Simulation summary

1. Ba₂Sc₂O₅ (Pbam, no. 55): Meep, on r2SCAN with the gap of HSE06 efficiency η of a metalens zone (λ = 365 nm) 60.7 %
2. In₇Pb₂ (P3̄1m, no. 162): r2SCAN, with independent particles thin-film extinction coefficient (k) at λ = 248 nm 2.51, thin-film refractive index (n) at λ = 248 nm 0.27
3. Sn4SbSe7 (Cm): DFT-PBEsol magnetic moment 0.00 μ_B/atom
4. TlBaVO₄ (Pnma, no. 62): hybrid DFT (HSE06) theoretical energy band gap 4.69 eV
5. KBaSb (P6̄2m, no. 189): AMSET without the carriers' screening of phonons (r2SCAN's bands fitted to HSE06's, with spin-orbit coupling) relative contribution of polar optical phonons to hole scattering in the pure crystal at 900 K 93 %, AMSET p-type PF_best/PF_worst at 900 K and the optimal doping for the best axis 25.1, peak thermoelectric power factor (PF) for holes along the most favorable axis calculated with AMSET at 900 K 5.5 μW/(cm K²), σ (p = 10¹⁹ cm⁻³, 900 K, AMSET) 3 S/cm, μp from AMSET at 900 K and 10¹⁹ holes/cm³ 2 cm²/Vs
6. Ra₂Sn (Pnma, no. 62), (102)-oriented surface: DFT (r2SCAN) surface energy γ 0.47 J/m^2
7. Ti4CO5 (C2/m): r2SCAN+rVV10 cell volume per atom 10.7 Å³ per atom
8. MnFe₃Al₄ (I4/mmm, no. 139), (112)-oriented surface: DFT (r2SCAN) surface energy γ 1.86 J/m^2
9. InSI (I4₁/a, no. 88), (100)-oriented surface: DFT (r2SCAN) ionization potential (IP) 6.73 eV
10. Rh3Sn2 (P-3m1): Ziman's formula (on r2SCAN's electron-phonon coupling, with PBEsol's spin-orbit correction) phonon-limited TCR at room temperature (r2SCAN, including any SOC correction) 0.352 % per K
11. MnCo₃Ga₄ (Cm, no. 8): DFT (r2SCAN) theoretical energy band gap 0.00 eV
12. BaMgSb₂ (I4/mmm, no. 139): r2SCAN+rVV10 magnetic moment 0.00 μ_B/atom
13. Cs₂In₄O₇ (P3̄1m, no. 162): DD-r2SCANH with spin-orbit coupling theoretical energy band gap 4.09 eV
14. Sr3Se2S (Cc): Boltzmann equation in r2SCAN+rVV10 ratio of κL in the most conductive direction to that in the least conductive at room temperature (Boltzmann transport, r²SCAN) 1.13, 300 K lattice thermal conductivity (LTC) in the lowest-κ direction from r2SCAN Boltzmann transport calculations 2.24 W/mK, mean ratio of phonon line width to phonon frequency at room temperature (DFT-BTE, r2SCAN) 2.02 %, r²SCAN+rVV10 κl,avg at room temperature 2.42 W/mK
15. Cd₃Te₂S (P3m1, no. 156): perturbation theory (r2SCAN) ε∞ (AMSET input) 7.1
16. Ga4SnSe7 (Pc): r2SCAN+rVV10 E_f -0.66 eV per atom